Calculated properties

PBE gives CsCrBr3 (C2/m) a largest on-site spin moment of 3.487 μ_B. LDA predicts that Be3ZnSSe3 (R3m) has a conduction-band effective mass of 0.42 m0.